DFT results

1. TaNbN in P1: DFT-PBE (remark: doubtful: it includes the strain energy of another functional's geometry) alloy formation enthalpy from the P-31m parent compounds Nb2N and Ta2N -6.077 meV per atom